DFT results

[PBE0@PBE] zinc-blende GaAs (space group F-43m): calculated Eg^dir = 1.794 eV; vs expt.: band gap = 1.43 eV (bulk)
[PET-OMAD-S (machine-learned potential)] hexagonal LiCuSb (space group P6₃mc) (remark: without LO-TO splitting): highest Γ-point phonon frequency = 293 1/cm
[DFT-PBE] tetragonal Ti₂TaNbRu₄ (space group P4/mmm), -2% uniaxial strain along [110]: average volume per atom = 15 Å3/atom
[DFT-r2SCAN] rhombohedral NaPCrO₄ (space group R3̄): maximum local spin moment = 3.760 μ_B
[DFT-PBE] rhombohedral double perovskite Ba₂LaIrO₆, +2.4% biaxial strain in the (0001) plane, other dimensions held: mean NN distance = 2.232 Å, d_min(O–first shell) = 2.009 Å, distance from O to its farthest first-shell neighbor = 2.009 Å
[DFT (LDA)] orthorhombic MgZr₂TiBi₂ (space group Immm): D(E) averaged from about 0.2 eV below to about 0.2 eV above EF = 0.679 states/eV per atom
[DFT-PBE] tetragonal CoSbO₄ (space group I4̄m2), -0.8% biaxial strain in the (100) plane: average volume per atom = 12 Å3/atom
[PET-OMat-S (machine-learned potential)] Sc2CN (space group R-3m): bulk elastic modulus = 178 GPa
[DFT-PBE] monoclinic CoPt₂PdSi₄ (space group Pm), +2% biaxial strain in the (100) plane, other dimensions held: D(E) averaged from about 0.2 eV below to about 0.2 eV above EF = 0.328 states/eV per atom, strain energy = 13.08 meV atom⁻¹, half-trace of the in-plane stress tensor (compression negative) = 6.997 GPa
[DFT-PBE] hexagonal ZrCo₆Ge₆ (space group P6/mmm): lattice constant a = 5.066 Å, c lattice constant = 7.773 Å, ρ = 8.465 g cm⁻³, mean NN distance = 2.456 Å, d_min(Co–first shell) = 2.431 Å, distance from Co to its farthest first-shell neighbor = 2.628 Å; vs expt.: a = 5.061, c = 7.808 Å (single crystal, X-ray diffraction), density = 8.45 g/cm³
[PBEsol+D3(BJ)] trigonal MgCdHgSe₃ (space group P3m1): elastic stiffness coefficient c33 = 78.73 GPa, elastic stiffness coefficient c44 = 11.87 GPa, isotropic Poisson ratio (VRH) = 0.384, longitudinal sound speed in the polycrystalline material = 3.508 km/s, transverse acoustic velocity vT in polycrystalline form = 1.525 km/s, θD from the mean sound velocity = 171.1 K
[DFT-PBEsol] anatase-type SnO₂ (space group I4₁/amd): low-frequency dielectric constant = 10; vs expt.: SnO2 (P42/mnm): static permittivity = 12.5
[HSE06@PBE] trigonal InGa₃Se₂S₂ (space group P3m1): calculated Eg^dir = 1.572 eV
[DFT-PBEsol] trigonal Cu₂InAlO₄ (space group P3̄m1), -0.8% biaxial strain in the (0001) plane (remark: doubtful): hole conductivity effective mass (directional harmonic mean) = 3.284 m₀
[DFT (LDA)] H-phase Ti₂AlC, at 12 GPa: average volume per atom = 12 Å3/atom
[DFT (LDA)] AgInO2 (space group Pmma) (remark: doubtful): D(E) averaged from about 0.2 eV below to about 0.2 eV above EF = 0.140 states/eV per atom
[DFT-PBEsol] orthorhombic PdNiSi₂ (space group Pmn2₁), -2.4% biaxial strain in the (010) plane: lattice constant a = 3.316 Å, b-axis lattice constant = 5.508 Å, c lattice constant = 5.682 Å, ρ = 7.082 g cm⁻³, mean NN distance = 2.318 Å, d_min(Ni–first shell) = 2.301 Å
[r²SCAN+D3(BJ)] rock-salt LiCl (space group Fm-3m), -1% biaxial strain in the (001) plane: calculated Eg^dir = 7.766 eV; vs expt.: unstrained LiCl (NaCl structure, Fm-3m): band gap = 9.4 eV
[DFT (LDA)] trigonal ordered Ga₀.₂₅Al₀.₇₅N (space group P3m1), -0.8% uniaxial strain along [0001]: average volume per atom = 10 Å3/atom
[DFT-PBE] monoclinic MgCdW₂O₈ (space group P2), on the lattice of MgZnW2O8 (remark: doubtful): hole conductivity effective mass (directional harmonic mean) = 1.626 m₀
[DFT-PBE] rhombohedral SnGe₂N₄ (space group R3m), +1.6% biaxial strain in the (0001) plane: strain energy = 7.600 meV atom⁻¹, half-trace of the in-plane stress tensor (compression negative) = 6.797 GPa
[PBE+D3(BJ)] monoclinic VPtS₂Se₂ (space group P2/m): D(E) averaged from about 0.2 eV below to about 0.2 eV above EF = 0.480 states/eV per atom, near-EF spin polarization = 63.94 %, maximum local spin moment = 1.223 μ_B
[DFT-PBE] monoclinic Ta₃VO₁₀ (space group Pm), +0.8% biaxial strain in the (001) plane (remark: doubtful): hole conductivity effective mass (directional harmonic mean) = 2.596 m₀
[GLLB-SC] monoclinic ordered Ge₀.₅Si₀.₅O₂ (space group P2₁), at 4 GPa (remark: doubtful): hole conductivity effective mass (directional harmonic mean) = 3.439 m₀